1. GeSc₂Se₂Te₂ (100) (space group Imm2), 8.4 Å film: DFT-PBEsol ionization energy 4.55 eV
2. ordered Mg₀.₅Zn₀.₅Te (112̄0) (space group P3m1), 6.6 Å film: DFT-PBEsol ionization energy 5.60 eV
3. Na₂BiSbO₄ (100) (space group C2), 14.7 Å film: PBE+D3 ionization energy 5.49 eV
4. Te, (101̄1)-oriented slab, about 10 Å thick, with Se for the outermost Te: DFT (LDA) ionization energy 5.07 eV
5. ordered ZnS₀.₇₅Se₀.₂₅ (010) (space group Cm), 9.8 Å film: DFT (LDA) ionization energy 6.21 eV
6. ZnSiCS, (112̄0)-oriented slab, about 8 Å thick (on the ordered crystal's own axes), with O for the outermost S: HSE06@PBE ionization energy 5.08 eV
7. Na₂LiF₃ (101̄0) (space group P3̄m1), 5.5 Å film: DFT-PBE ionization energy 7.49 eV
8. ordered Si₀.₅Ge₀.₂₅Sn₀.₂₅ (112̄0) (space group P3m1), 6.1 Å film, hydrogen-capped: DFT-PBEsol ionization energy 5.06 eV
9. ordered SnSi₁.₅Ge₀.₅C₂ (112̄0) (space group P3m1), 6.9 Å film: DFT-r2SCAN ionization energy 4.50 eV
10. BaNCSCl (010) (space group P2₁/m), 6.9 Å film: DFT-PBEsol ionization energy 5.42 eV
11. InGaN2 (space group Pmc21), (010) surface, 17.7 Å film: DFT-PBE ionization energy 5.10 eV
12. In₆TeSSe₄ (space group Cm), 2D slab, 1 layer: PBE+D3(BJ) (remark: doubtful) ionization energy 5.30 eV
13. MoSeTe (space group R3m), 2D slab, 2 layers: DFT (LDA) (remark: doubtful) ionization energy 5.54 eV
14. KI (001) (space group Fm3̄m), 10.5 Å film: HSE06@PBE ionization energy 6.36 eV; vs lab value: KI (Fm-3m): ionisation energy = 7.19 eV (photoelectric threshold)
15. ordered Sn₀.₅Ge₀.₅Se (space group Pmc2₁), 2D slab, 1 layer: rev-vdW-DF2 (remark: doubtful) ionization energy 4.88 eV
16. HfSnS4, (110) film, about 8 Å thick ({100} on the underlying cubic axes), with Se for the outermost S: DFT (LDA) ionization energy 6.23 eV
17. half-Heusler LiCdAs (space group F-43m), (110) surface, 4.5 Å film: DFT-PBEsol ionization energy 4.35 eV
18. ordered Hg₀.₅Zn₀.₅Se (112̄0) (space group R3m), 4.1 Å film: DFT-HSE06 ionization energy 6.19 eV
19. ordered W₀.₅Mo₀.₅O₃ (space group Pmc2₁), 2D slab, 3 layers: rVV10 (remark: doubtful) ionization energy 8.86 eV
20. InGaS2 (space group R3m), sheet, 2 layers: DFT-HSE06 (remark: doubtful) ionization energy 6.25 eV
21. SnSSe (space group C2/m), 2D slab, 2 layers: PBEsol+D3(BJ) ionization energy 6.20 eV
22. ordered In₀.₅Al₀.₅N (010) (space group Pna2₁), 6.6 Å film: DFT-PBEsol ionization energy 5.59 eV
23. Sb2Se2Te (space group R3m), sheet, 1 layer: PBE+D3(BJ) (remark: doubtful) ionization energy 5.42 eV
24. rutile GeO₂ (100), 20.1 Å film: HSE06@PBE ionization energy 9.62 eV
25. rhombohedral SbI₃, 2D slab, 1 layer: rev-vdW-DF2 ionization energy 6.32 eV
26. PtSe2, sheet: DFT-PBE ionization energy 5.71 eV
27. SnO (space group Pnma), 2D slab, 1 layer: DFT-HSE06 ionization energy 5.98 eV; vs lab value: SnO (P4/nmm): ionisation energy = 4.65 eV (film, p-type, measured in air, photoelectron spectroscopy in air)
28. GeSi₅ (112̄0) (space group P3m1), 3.9 Å film, hydrogen-capped: DFT-PBE ionization energy 5.10 eV
29. HfSSe (space group P3m1), 2D slab, 2 layers: PBE+D3(BJ) ionization energy 5.68 eV
30. Ga₄C₃ (112̄0) (space group R3̄m), 6.7 Å film: DFT-PBEsol ionization energy 4.22 eV
31. phenacite-type Ge₃N₄ (0001), 6.2 Å film: PBE0@PBE ionization energy 7.42 eV
32. β-GaS (space group P6₃/mmc), 2D slab, 3 layers: PBE0@PBE ionization energy 6.63 eV; vs lab value: GaS (P63/mmc): ionisation energy = 6.5 eV